{"compound": "HfTi2Pd4Sb4", "space_group": "I-42m", "system": "at 300 K", "method": "r2SCAN", "lattice thermal conductivity within one 100 nm grain (a) [W/(m K)]": 4.0, "lattice thermal conductivity within one 100 nm grain (b) [W/(m K)]": 4.0, "lattice thermal conductivity within one 100 nm grain (c) [W/(m K)]": 3.9}